{"compound": "calcium tin telluride (Ca2SnTe3)", "space_group": "No. 12", "method": "HSE06 hybrid DFT", "volume per atom [Å3/atom]": 32.6}
{"compound": "lanthanum ruthenium cobalt boride (LaRuCoB2)", "space_group": "No. 119", "method": "HSE06 hybrid DFT", "volume per atom [Å3/atom]": 14.5}